1. orthorhombic barium lead oxide, point defect P_O (5-fold site), substitution level 1/18: r2SCAN+rVV10 total spin magnetic moment of the cell 1 Bohr magnetons, maximum site-projected spin moment 0.544 Bohr magnetons
2. LiCeCu2P2(11-20) surface [P-3m1], 7.9 Å slab: optPBE-vdW magnetization M 0.16 Bohr magnetons per atom
3. Hf3Si(100) surface [I4/mmm], 4.1 Å slab: DFT-PBEsol E_surf 1.71 J m⁻²
4. Ti2Cu3Si(10-10) surface [P6_3/mmc], 4.2 Å slab: DFT-HSE06 (remark: doubtful: it includes the strain energy of another functional's geometry) E_surf 1.92 J m⁻²
5. SrAg2In5, (010) surface slab, approximately 12 Å thick, indexed in the ordered unit cell, with Pb on the outermost In sites: DFT-PBEsol mean distance to the closest neighbouring atom 2.872 Å, vertical distance between the top and bottom atoms 11.53 Å, first-neighbor distance from a substitutional site to the film's host atoms 2.967 Å
6. WMo2Ru5 [Fmm2], neutral point defect Ru_Mo, cell size N_atoms = 32: DFT-r2SCAN average outward displacement of the defect's nearest neighbors -0.023 Å, maximum host-atom displacement 0.045 Å
7. Zn4In4PO9 [Cm], far pair: DFT-r2SCAN total spin magnetic moment of the cell 2 Bohr magnetons, maximum site-projected spin moment 0.403 Bohr magnetons
8. TaCo6Al [P-6m2], neutral point defect H_i, cell size N_atoms = 24: DFT-r2SCAN electronic DOS in a window of about ±0.4 eV centered on the Fermi energy 0.884 states/eV per atom, spin polarisation of the electronic states near the Fermi level -66.39 %, total spin magnetic moment of the cell 18.7 Bohr magnetons, maximum site-projected spin moment 1.365 Bohr magnetons
9. Cu3Au-type TiPt3, point defect Rh_Pt, substitution level 1/24: DFT-r2SCAN ΔE_sub -0.16 eV
10. magnesium telluride(100) surface [P4_2/mnm], 15.5 Å slab: DFT-PBEsol electron affinity χ 3.76 eV
11. NbPd2, (010) surface slab, thickness ≈ 10 Å, Pt substituted for the outermost Pd: HSE12 work function Φ 4.56 eV
12. disodium peroxide(110) surface [Cmce], 10.7 Å slab: DFT-HSE06 computed Eg (direct) 3.249 eV
13. Sc6As2S(110) surface [C2/m], 3.5 Å slab: optPBE-vdW (remark: doubtful: it includes the strain energy of another functional's geometry) E_surf 1.41 J m⁻²
14. PdAu3Ag5Sn3 [P3m1], point defect Pt_Pd, substitution level 1/4: DFT-r2SCAN electronic DOS in a window of about ±0.4 eV centered on the Fermi energy 0.323 states/eV per atom
15. Pd4Ag3 [I4/mmm], (001) surface, 14.0 Å film: SG4 (remark: doubtful: it includes the strain energy of another functional's geometry) E_surf 1.14 J m⁻²
16. anatase titanium(IV) oxide, neutral point defect Vac_O, cell size N_atoms = 30: DFT-r2SCAN total spin magnetic moment of the cell 0.046 Bohr magnetons, maximum site-projected spin moment 0.009 Bohr magnetons